Within PBEsol ΔSCF on r2SCAN geometries, a Ta atom (bonded to 3 O at 1.99 to 2.12 Å and 5 N at 2.19 to 2.52 Å; bonded to the added O; 0.5 Å outside the electrode's outer plane) at interstitial O (2.2 Å into the amorphous HfO2 from the electrode's outer plane) in a stack of TaN(001)/amorphous HfO2/TaN(001) with an excess of 4.8 O atoms nm⁻² (remark: atoms' shifts narrowly missed their lab check; one small model of the interface; the stack has a lower, rebuilt form) is found to have a Ta 4f binding energy relative to gas-phase TaF5 (solid referenced to the Fermi level, gas to the vacuum level) of -10.27 eV, a ΔBE of Ta 4f (reference: mean line inside the electrode, defect absent) of 1.12 eV, an initial-state part of ΔEB(Ta 4f) w.r.t. the mean EB of interior electrode sites with the defect absent of 1.05 eV and a final-state contribution to the Ta 4f core-level shift relative to the mean line inside the electrode without the defect of 0.07 eV.